Calculated properties

When the dissociation step *CHCHCHCHC → *CHCHCHC + *CH on the (0001) facet of Ru is calculated with r2SCAN+rVV10//rev-vdW-DF2 (remark: the same calculation in rev-vdW-DF2 missed its lab check), the activation energy from the adsorbed reactant is 1.23 eV.